Calculated properties

tetragonal CuIr2Mo in P4/mmm by HSE06 (remark: without LO-TO splitting) -> highest phonon wavenumber at q = 0 (without LO–TO splitting) 241 cm-1
tetragonal IrMo in P4/mmm, in the VIr lattice by optB88-vdW (remark: without LO-TO splitting) -> highest phonon wavenumber at q = 0 (without LO–TO splitting) 220 cm-1
triclinic AgCs3F6 in P-1, under an applied pressure of 4 GPa by r²SCAN (remark: doubtful: the cells may be in different spin or electronic states, so their differences needn't come from the stated change; without LO-TO splitting) -> highest phonon wavenumber at q = 0 (without LO–TO splitting) 588 cm-1
trigonal Pb2Co2ScCa in P-3m1 by r²SCAN (remark: without LO-TO splitting) -> highest phonon wavenumber at q = 0 (without LO–TO splitting) 235 cm-1
cubic CuCsFr2F6 in Fm-3m, in the Fr2CsAgF6 lattice by PBEsol (remark: without LO-TO splitting) -> highest phonon wavenumber at q = 0 (without LO–TO splitting) 441 cm-1
tetragonal MgSeO4 in I-4 by PBEsol (remark: without LO-TO splitting) -> highest phonon wavenumber at q = 0 (without LO–TO splitting) 881 cm-1
AlVO4 in F-43m by LDA (remark: without LO-TO splitting) -> highest phonon wavenumber at q = 0 (without LO–TO splitting) 1044 cm-1
antiperovskite AlY3C by HSEsol (remark: doubtful: differences from other cells or methods may come from unequal k-meshes, smearings or other settings; without LO-TO splitting) -> highest phonon wavenumber at q = 0 (without LO–TO splitting) 350 cm-1
rhombohedral PtMnBr6 in R-3 by HSE06 (remark: not the ground state; without LO-TO splitting) -> highest phonon wavenumber at q = 0 (without LO–TO splitting) 223 cm-1
NbZrGe2As2 in P4mm, on the lattice of HfZrGe2As2 by PBEsol (remark: without LO-TO splitting) -> highest phonon wavenumber at q = 0 (without LO–TO splitting) 245 cm-1
hexagonal InFrTe2 in P63/mmc, in the FrLuTe2 lattice by HSE06 (remark: without LO-TO splitting) -> highest phonon wavenumber at q = 0 (without LO–TO splitting) 157 cm-1
tetragonal HfSe in I41md, in the HfS lattice by optB86b-vdW (remark: without LO-TO splitting) -> highest phonon wavenumber at q = 0 (without LO–TO splitting) 279 cm-1
rhombohedral Bi2CaAg4 in R-3m by r²SCAN (remark: without LO-TO splitting) -> highest phonon wavenumber at q = 0 (without LO–TO splitting) 147 cm-1
monoclinic HfGaInZnN4 in Pm by PBEsol (remark: without LO-TO splitting) -> highest phonon wavenumber at q = 0 (without LO–TO splitting) 710 cm-1
monoclinic CuCa2N2 in C2/m by PBEsol (remark: without LO-TO splitting) -> highest phonon wavenumber at q = 0 (without LO–TO splitting) 631 cm-1
monoclinic Zn6S5Te in Cm, under uniaxial strain of -1% in the [010] direction by PET-OMat-S (machine-learned potential) (remark: without LO-TO splitting) -> highest phonon wavenumber at q = 0 (without LO–TO splitting) 320 cm-1